Calculated properties

1. tetragonal CsRb2MnO4 in I-42m, no. 121, P = 1 GPa: ωB97X maximum site-projected spin moment 1.735 μ_B
2. cubic Ba2FeTaO6 in Fm-3m, no. 225, ↑↑ spin arrangement: WC maximum site-projected spin moment 3.961 μ_B
3. BaCrF6 in R-3m, spins alternating (10-10) planes: r2SCAN maximum site-projected spin moment 2.003 μ_B, total energy with respect to the ferromagnetically initialized calculation 25.19 meV per Cr atom
4. triclinic NiTa2Cl12 in P-1, no. 2, uniaxial strain ε = -3.6% along [100]: B1WC maximum site-projected spin moment 1.578 μ_B